| Compound | Symmetry | Case | Functional | Result |
|---|---|---|---|---|
| MoWCr2N4 | P3m1, no. 156 | - | PW91 | average DOS within approximately ±0.2 eV of the Fermi level 0.574 states/eV per atom |
| RuZnP2 | R3m, no. 160 | using the CdRuP2 cell parameters | vdW-DF | average DOS within approximately ±0.2 eV of the Fermi level 0.838 states/eV per atom; mean Fermi speed 3.134 10⁵ m/s |
| NiCoFe2 | R-3m, no. 166 | - | vdW-DF-cx | average DOS within approximately ±0.2 eV of the Fermi level 1.413 states/eV per atom; mean Fermi speed 2.280 10⁵ m/s; spin polarization around the Fermi energy -24.06 %; largest local spin magnetic moment μ_spin 2.240 μB |
| Mo2TiZrSi4 | Pmm2, no. 25 | - | r2SCAN+rVV10 | average DOS within approximately ±0.2 eV of the Fermi level 0.566 states/eV per atom |
| Al2In2N3P | Pmm2, no. 25 | ε_biax = +2.25% in the (001) plane, all other strains zero | DFT-r2SCAN | average DOS within approximately ±0.2 eV of the Fermi level 0.060 states/eV per atom; strain-induced change in total energy 13.37 meV/atom; mean in-plane stress (negative in compression) 6.268 GPa |
| IrCo2Ni | P3m1 | -0.5% uniaxial strain along [1-100] | DFT-PBE | average DOS within approximately ±0.2 eV of the Fermi level 1.299 states/eV per atom; spin polarization around the Fermi energy -24.78 %; largest local spin magnetic moment μ_spin 1.741 μB; strain-induced change in total energy 0.299 meV/atom; axial stress under uniaxial loading (tensile positive) -1.592 GPa |
| Fe2CoPt2Ru3 | Pmm2 | - | DFT-PBE | average DOS within approximately ±0.2 eV of the Fermi level 1.166 states/eV per atom; spin polarization around the Fermi energy 3.61 %; largest local spin magnetic moment μ_spin 2.692 μB |
| LiGe | Immm, no. 71 | - | LDA+SOC | average DOS within approximately ±0.2 eV of the Fermi level 0.171 states/eV per atom; mean Fermi speed 6.222 10⁵ m/s |